Calculated properties

Task: estimate the PET-MAD-S 1.6 (machine-learned potential) result for ordered Cd0.5Mg0.5S0.5Se0.5 in P-4m2.
Answer: softest optical mode frequency at q = 0 (negative if unstable) 47.12 cm⁻¹

Q: What does HSEsol give for C15 Cr2Zr in Fd-3m?
A: The softest optical mode frequency at q = 0 (negative if unstable) is 196.1 cm⁻¹.